DFT results

We ran r²SCAN+rVV10//rev-vdW-DF2 on the elementary step AlCl2I* → AlCl2* + I* on D0₂₃-type ZrAl3(110) with Al termination (remark: the same calculation in rev-vdW-DF2 missed its lab check; the saddle is mainly another motion than the bond's breaking) and found that its energy barrier for the surface reaction from the adsorbed initial state is 0.05 eV and its transition-state level on the energy profile, with the gas-phase reactant as zero is -2.41 eV.

When the 3C polytype of SiC (F-43m) in which magnesium substitutes for 1.56% of the carbon atoms (7.6×10²⁰ dopants per cm³) (neutral impurities periodically arranged on sites of 3m symmetry, undoped crystal's r2SCAN cell dimensions, no spin-orbit interaction) is calculated with HSE06 on r²SCAN geometries (remark: not checked against measurements; another form is close in energy, and other methods may prefer it), the computed average second-lowest impurity-band energy in the gap above the valence-band edge is 1.60 eV, the computed E − E<sub>V</sub> at the bottom of the second-lowest in-gap impurity band is 1.48 eV, the computed top of the second-lowest impurity-state band lying in the gap relative to the valence band maximum is 1.69 eV, the band filling of the second-lowest impurity band inside the gap is 100 %, the Mg character of the second-lowest impurity band in the band gap is 4 % and the Mg-neighbor weight of the next-to-lowest impurity band in the gap is 39 %.

We ran transition-state theory on RPBE with r²SCAN+rVV10's prefactor on a single Zr adatom on clean ZrN(100) (remark: the same calculation in r2SCAN+rVV10 missed its lab check on barriers; the program warned about an electronic state) and found that its site-to-site jump frequency per path along the easiest direction at 25 °C is 0.0049 s⁻¹, its site-to-site jump frequency per path along the easiest direction at 100 °C is 4.2 s⁻¹, its site-to-site jump frequency per path along the easiest direction at 250 °C is 9400 s⁻¹ and its site-to-site jump frequency per path along the easiest direction at 400 °C is 670000 s⁻¹.

When an ordered monolayer of the alcohol C4H10O (R-OH → RO* + ½ H2, R = butyl) on bare Au(111) substrate (molecules packed at 3.92 per nm², 2 to a cell) is calculated with r²SCAN+rVV10 on rev-vdW-DF2 geometries (remark: this kind of calculation missed its lab check; such changes were mostly too negative; without the herringbone reconstruction), the change in work function after coating (Δφ) is -0.90 eV.

We ran HISS on Ga on As's site next to a vacancy of As in zinc-blende GaAs (F-43m) (net spin 1 μB at charge 0 and 0 μB at charge -1, in a metastable form at charge -1) (remark: this method missed its lab check) and found that its (−/0) level relative to the valence band maximum is 0.69 eV and its (−/0) level's depth below the conduction band minimum is 1.02 eV.

When Sb at the symmetric Σ17 [001] tilt grain boundary with (530) boundary plane in bcc Mo (area per solute atom of 0.87 nm²) is calculated with DFT (PBEsol) (remark: only its sign in r2SCAN was checked against measurements), the Rice-Wang change in work of separation per solute atom, solute at its most stable site on either fracture surface (negative if embrittling) is -2.48 eV.

When a vacancy–O defect pair (V<sub>W</sub>–O<sub>i</sub>) in Al<sub>5</sub>W (P6<sub>3</sub>22) is calculated with RPBE (remark: not checked against measurements), the relative formation energy of O (most stable site = 0) under extreme Al-rich conditions, at which a native defect forms at no energy cost is 0.60 eV, the relative formation energy of O (most stable site = 0) under extreme W-rich conditions, at which a native defect forms at no energy cost is 3.00 eV and the E<sub>f</sub> − E<sub>f</sub>,min for O sites at mid-range chemical potentials is 1.80 eV.

When an O vacancy near the interface of amorphous ZrO2 on amorphous Al2O3 (5.4 Å into the amorphous ZrO2 from interface 1, total charge 0, reaction: the O vacancy + H2 → 2 H on its cations) is calculated with r²SCAN+rVV10 (remark: one path at one site in one model; the H2 is bound to the site; a doubtful saddle; no saddle lies above both ends; more than one step, with one saddle converged; not checked against measurements), the E<sub>TS</sub> relative to neutral site + H<sub>2</sub>(g) is -0.06 eV.

We ran LAK on r²SCAN geometries on a Zn atom (bonded to 4 O; 3.79 Å from the defect) at an O vacancy (charge +2; the missing O was bonded to 4 Zn; nearest metals Zn at 2.2 Å, Zn at 2.4 Å, Zn at 2.5 Å, Zn at 2.8 Å and Zn at 3.5 Å) in amorphous In-Zn oxide (In:Zn = 1:3) (remark: such values missed their lab check; a learned potential made the glass) and found that its zinc-67 quadrupolar coupling C_Q is 24.6 MHz.

When a Ga atom (bonded to 4 O at 1.86 to 1.94 Å) in amorphous In-Ga-O with In:Ga = 1:2 (defect-free, melt-quenched sample 6) is calculated with r²SCAN with semicore states (remark: such values missed their lab check; a learned potential made the glass), the ⁷¹Ga quadrupolar coupling constant C_Q is 16.4 MHz.

We ran B3LYP-D4/C-PCM on the aqueous cleavage of the W-O bond of WO2(OH)-OWO2OH (a cluster model of WO3) by H3PO4 (3 further explicit waters, etchant at 1 mol/L, a path on which the metal first binds the new group) (remark: this method missed its lab check; the metal has fewer neighbors than in many solids, so may react far more easily than its film; the metal may hold too few waters; ωB97M-V's barriers on metals are below measured ones; forms with a further bridge, which can be much lower, were left out) and found that its Gibbs free energy increase at 25 °C between the two points that define the ωB97M-V barrier is 40.4 kJ mol⁻¹.

When Ga migration by the vacancy mechanism in zinc-blende AlAs (F-43m) (path: the lowest for long-range travel, on Al's site, paired with a vacancy of Al, charge -3) is calculated with HSE06 hybrid DFT (remark: not checked against measurements), the E<sub>mig</sub> is 1.90 eV.

When the reaction Ca* + 2 F* + C2H6(g) → Ca vacancy + CaF(C2H5)(g) + HF(g) at a top Ca atom (originally bonded to 7 F) on CaF<sub>2</sub>(111) surface (periodic surface cell, 1.52 nm² in area) is calculated with ωB97M-V//r²SCAN+rVV10 (remark: r2SCAN+rVV10 missed its lab check on which materials etch), the total reaction energy per atom removed is 9.52 eV.

We ran RPBE//rev-vdW-DF2 on the reaction Rh(C2H4)2(acac)* → Rh(CH3C(O)CHC(CH2)O)(C2H4)2* + H* on Rh(111) precovered with 10.2 O per nm² (1.57 nm² cell, acac: acetylacetonate) (remark: includes a transfer of charge that depends on the cell, and is probably overstated; the reactant is unbound in this method, so this means little) and found that its energy barrier for the surface reaction from the adsorbed initial state is 1.60 eV.

We ran HSE06 on r²SCAN geometries on an O atom (neighbours Zn at 1.95 Å (which has 4 O), In at 2.13 Å (5 O), In at 2.16 Å (5 O), In at 2.17 Å (6 O); 2.59 Å from the defect) at an O vacancy (charge 0; the missing O was bonded to 4 In; nearest metals In at 2.0 Å, In at 2.1 Å, In at 2.2 Å, In at 2.6 Å and Ga at 3.5 Å) in amorphous In-Ga-Zn oxide (In:Ga:Zn = 3:1:2) (remark: such values missed their lab check; a learned potential made the glass; includes a lasting rearrangement of the glass) and found that its nuclear quadrupole coupling constant C_Q of ¹⁷O is 2.22 MHz and its EFG asymmetry parameter η is 0.72.

When an O atom (bonded to 2 In and 2 Ga at 1.84 to 2.29 Å) in amorphous phase of In-Ga-Zn-O with 2:3:1 cation stoichiometry (defect-free, melt-quenched sample 6) is calculated with r²SCAN with semicore states (remark: such values missed their lab check; a learned potential made the glass), the nuclear quadrupole coupling constant C_Q of ¹⁷O is 3.88 MHz.